| compound | system | theory | total spin-up minus spin-down population of the Al atoms [electrons] | total spin-up minus spin-down population of the N atoms [electrons] |
|---|---|---|---|---|
| wurtzite aluminium nitride | N–N complex (Nᵢ–Nᵢ), charge -1, spin 1/2, about C1 symmetry | r2SCAN on HSE06 geometries | 0.09 | 0.91 |